## gaseous SnCl3I, name: trichloroiodotin
ωB97M-V//ωB97X-D3(BJ) results
remark: not checked against measurements
vertical ionization energy: 10.37 eV
adiabatic ionization energy: 9.84 eV
adiabatic electron affinity: 2.61 eV

## gaseous InMe(OH)2, name: dihydroxo(methyl)indium
CCSD(T)//ωB97X-D3(BJ) results
remark: not checked against measurements
vertical ionization energy: 10.73 eV
adiabatic ionization energy: 9.72 eV
adiabatic electron affinity: 0.78 eV
anion vertical detachment energy: 1.70 eV

## gaseous GeH2(PH3), name: dihydrido(phosphine)germanium
B2GP-PLYP-D3(BJ)//ωB97X-D3(BJ) results
remark: not checked against measurements
vertical ionization energy: 8.23 eV
adiabatic ionization energy: 7.51 eV
adiabatic electron affinity (the anion is in loosely held pieces): 0.28 eV
anion vertical detachment energy (the anion is in loosely held pieces): 1.11 eV

## gaseous SnCl4(NHMe2), name: tetrachloro(dimethylamine)tin
B2GP-PLYP-D3(BJ)//ωB97X-D3(BJ) results
remark: not checked against measurements
vertical ionization energy: 10.71 eV
adiabatic ionization energy (the cation is in loosely held pieces): 8.65 eV
vertical electron affinity: 0.88 eV
adiabatic electron affinity: 2.09 eV
anion vertical detachment energy: 3.11 eV

## gaseous SiH(OH)2, name: hydridodihydroxosilicon
PBE0-D3(BJ)//ωB97X-D3(BJ) results
remark: not checked against measurements
vertical ionization energy: 8.22 eV
adiabatic ionization energy: 6.94 eV
vertical electron affinity: 0.34 eV
adiabatic electron affinity: 1.00 eV
anion vertical detachment energy: 1.73 eV

## gaseous SeCl(NCO), name: chloro(isocyanato)selenium
B2GP-PLYP-D3(BJ)//ωB97X-D3(BJ) results
remark: not checked against measurements
vertical ionization energy: 9.10 eV
adiabatic ionization energy: 8.95 eV
vertical electron affinity: 0.71 eV
adiabatic electron affinity: 2.36 eV
anion vertical detachment energy: 3.77 eV

## gaseous PbH3, name: lead trihydride
B2GP-PLYP-D3(BJ)//ωB97X-D3(BJ) results
remark: not checked against measurements
vertical ionization energy: 8.32 eV
adiabatic ionization energy: 7.42 eV
vertical electron affinity: 1.56 eV
adiabatic electron affinity: 2.17 eV
anion vertical detachment energy: 2.64 eV

## gaseous P(CF3)2, name: bis(trifluoromethyl)phosphorus
r2SCAN-D4//ωB97X-D3(BJ) results
remark: not checked against measurements
vertical ionization energy: 10.74 eV
adiabatic ionization energy (the cation is rearranged): 8.49 eV
vertical electron affinity: 2.33 eV
adiabatic electron affinity: 2.66 eV
anion vertical detachment energy: 2.86 eV

## gaseous RhF5, name: rhodium pentafluoride
PBE0-D3(BJ)//ωB97X-D3(BJ) results
remark: not checked against measurements
vertical ionization energy: 12.78 eV
adiabatic ionization energy: 12.60 eV
vertical electron affinity: 5.18 eV
adiabatic electron affinity: 5.63 eV
anion vertical detachment energy: 5.90 eV

## gaseous Si2H6, name: disilane
CCSD(T)//ωB97X-D3(BJ) results
vertical ionization energy: 10.66 eV
adiabatic ionization energy: 9.58 eV

## gaseous AlCpCl, name: chloro(cyclopentadienyl)aluminium
r2SCAN-D4//ωB97X-D3(BJ) results
remark: not checked against measurements
vertical ionization energy: 7.22 eV
adiabatic ionization energy: 5.98 eV
vertical electron affinity: 0.65 eV
adiabatic electron affinity (the anion is rearranged): 1.55 eV
anion vertical detachment energy (the anion is rearranged): 2.72 eV

## gaseous AlCl2(NMe3), name: dichloro(trimethylamine)aluminium
ωB97M-V//ωB97X-D3(BJ) results
remark: not checked against measurements
vertical ionization energy: 6.84 eV
adiabatic ionization energy: 5.65 eV
vertical electron affinity: 0.59 eV
adiabatic electron affinity: 1.44 eV
anion vertical detachment energy: 2.36 eV